SiO$_2$(101) (α-cristobalite, single SiOH: 4.9 nm⁻²), surface O atom (bonded to Si, and to W of the adsorbate; 0.1 Å above the adsorbate-free surface's top heavy atom) beside the adsorbed product of the step O-H* + WF6 → O-WF5* + HF, coverage 0.61 per nm² by HSE06 ΔSCF on r2SCAN+rVV10 geometries (remark: its lab check passed, but had no case like this; the product may have lower forms) => O 1s XPS peak position on a binding-energy scale zeroed at the adsorbate-free surface's vacuum level and calibrated with one measured line 538.70 eV, ΔBE(O 1s) vs. the substrate peak 0.74 eV